Simulation summary

Compound & Space group & Case & Method & Electronic density of states near the Fermi level (within about 0.2 eV) [states/eV per atom] & Average band velocity magnitude at EF [10⁵ m/s] & Electron spin polarization in an energy window around EF [%] & Largest local spin magnetic moment μ_spin [μB] \\
\hline
TiMoCu & F-43m & on the lattice of TiMoAl & LAK & 0.198 & 3.028 & 8.99 & 1.725 \\